Computed values

SiO2 in I-42d by r2SCAN → shear modulus G 32.0 GPa, modulus of elasticity in tension 67.8 GPa, Poisson's coefficient ν 0.06, D_calc 2.23 g cm⁻³, bulk modulus of elasticity 23.2 GPa, elastic anisotropy (universal index) 1.2; vs experiment: SiO2 (amorphous): Poisson's ratio 0.17; SiO2 (amorphous, fused silica): Young's modulus 73.1 GPa (298 K), bulk modulus 36.9 GPa (Corning 7940); SiO2 (amorphous, silica glass): shear modulus 31.2 GPa; SiO2 (phase not stated): density 2.65 g/cm³ (crystalline)